Computed values

r2SCAN+rVV10 gives Ca2Sn2As3 (C2/m, #12) a Drude plasma frequency of 2.81 eV, a root-mean-square Fermi velocity of 6.51 ×10⁵ m/s, a ρλ of 41.6 ×10⁻¹⁶ Ω m², a lowest Drude plasma frequency of 1.59 eV, a maximum plasma frequency of 3.79 eV and a ρλ along the most favorable axis of 24.8 ×10⁻¹⁶ Ω m².
r2SCAN gives La2Ru2Sn (C2/c, #15) a volume of 23.8 Å3/atom.
r2SCAN+rVV10 gives Fr2TlCuI6 (Fm-3m, #225) a Cu–I nearest-neighbor distance of 2.78 angstrom, a Tl–I nearest-neighbor distance of 3.08 angstrom and a Fr–I nearest-neighbor distance of 4.14 angstrom.
r2SCAN predicts that Ca2Ni2Rh3B4 (Fmmm, #69) has a mean atoms-in-molecules (AIM) basin volume for Ca of 12.9 Å³, a mean atoms-in-molecules (AIM) basin volume for Ni of 12.9 Å³, a mean atoms-in-molecules (AIM) basin volume for Rh of 18.1 Å³ and a mean atoms-in-molecules (AIM) basin volume for B of 9.3 Å³.
r2SCAN gives CuPdRh2O6 (Cmmm, #65) a Pd–O nearest-neighbor distance of 1.92 angstrom, a Rh–O nearest-neighbor distance of 1.95 angstrom and a Cu–O nearest-neighbor distance of 2.08 angstrom.
r2SCAN+rVV10 predicts that RbInO (C2/m, #12) has an electron effective mass along an axis tilted 12 degrees from [10−1] of 0.36 mₑ, an electron effective mass along an axis tilted 29 degrees from [101] of 0.45 mₑ and a conduction-band effective mass along b of 0.57 mₑ.
r2SCAN+rVV10 gives Ba4N2ClF (R-3m) an abs(CQ) for Cl of 2.81 MHz, a highest-frequency Cl NQR line of 1.41 MHz, a Vzz(F) of -0.51 ×10²¹ V/m² and an EFG asymmetry (F) of 0.00.
r2SCAN gives Y2Ir3Si5 (Ibam) a ħω_p (intraband, unscreened) of 2.56 eV, a minimum unscreened plasma energy over polarizations of 2.31 eV, an energy of the lowest-lying plasmon of 19.28 eV, a solar-weighted absorptance of an optically thick sample of 51 %, a VLT (10 nm film) of 37 % and a spectral width of the hyperbolic regime of 0.00 eV.